Computed values

When In2O3 (Ia-3) with Y on 6.25% of the In sites (1.9×10²¹ cm⁻³) (periodic array of neutral dopants, site beside 6 O, at the undoped r2SCAN lattice, site symmetry 2) is calculated with r²SCAN (remark: not checked against measurements; another form is close in energy, and other methods may prefer it), the fractional lattice constant change divided by dopant number density is 1.56 Å3 and the theoretical lattice-strain component of ΔE_g upon doping is -0.051 eV.